DFT results

Crystal & Space group & Method & Volumetric mass density [g cm⁻³] & Formation energy ΔEcp relative to the most competing phases [meV per atom] & Atomisation energy per atom [eV per atom] & experimental value \\
\hline
thallium tungstate (Tl2WO4) & P-3m1, #164 & r²SCAN+rVV10 & 8.11 & 12 & 5.25 & Tl2WO4 (hexagonal): density = 7.854 g/cm³ \\